formula & symmetry & method & result \\
\hline
In3Al3As2Sb4 & No. 156 & optB86b-vdW & volume 30.4 Å3/atom \\
HfZr2C3 & P3m1 & WC & calculated energy gap 0.39 eV \\
WMoPt4 & P4/mmm & EAM (force field) & volume 15.6 Å3/atom \\
YScO2H2 & No. 115 & PBEsol & formation enthalpy -2.29 eV per atom \\